compound & symmetry & case & theory & remark & O 1s XPS chemical shift vs. the equivalent site in the defect-free crystal [eV] & ΔE$_B$(O 1s) relative to the perfect-crystal O site average [eV] & initial-state term of ΔE$_B$(O 1s) (defective minus perfect crystal, same site) [eV] & final-state relaxation contribution to the O 1s BE shift from the perfect-lattice value at the same site [eV] \\
\hline
ZnGaInO$_4$ & P2/m, no. 10 & V$_{In}$-Al$_{Zn}$ pair, Ga and Zn ordered in rows, charge -2, on the In site with 6 O at 2.15 to 2.21 Å, atom: O with 1 Zn at 1.88 Å and 2 In at 2.06 Å, 2.4 Å from the defect & r2SCAN ΔSCF & such values missed their lab check & -1.59 & -1.82 & -1.72 & 0.13 \\